DFT results

When a neutral Si antisite on the Ge site (next to 4 Si) in trigonal Ge<sub>2</sub>Si<sub>3</sub>Sn<sub>3</sub> (P3m1) (32-atom supercell, elemental reference states) is calculated with optPBE-vdW (remark: doubtful: it includes the strain energy of another functional's geometry), the formation energy is 0.0 eV.